Computed values

MEAM (force field) predicts that trigonal Fe2Mn in P-3m1 has a volume per atom of 11.9 Å^3/atom. DFT-PBEsol predicts that Ca2Fe2Ge2N in C2/m has a volume per atom of 15.9 Å^3/atom. SevenNet-0 (machine-learned potential) predicts that TiCuAl5 in Cm has a volume per atom of 15.7 Å^3/atom. PET-MAD-S 1.6 (machine-learned potential) gives tetragonal Sr3Cd4La in P4/mmm a volume per atom of 31.9 Å^3/atom.